DFT results

- CaInSiH in P3m1, on the lattice of CaInGeH: LDA lowest zone-center optical phonon frequency (negative if imaginary) 127.8 cm-1
- GeSnO4 in P21/c: GGA-PBEsol lowest zone-center optical phonon frequency (negative if imaginary) 129.0 cm-1, average lattice thermal conductivity at 300 K 17.71 W m⁻¹ K⁻¹, κ_l,avg (300 K, no isotope scattering) 18.28 W m⁻¹ K⁻¹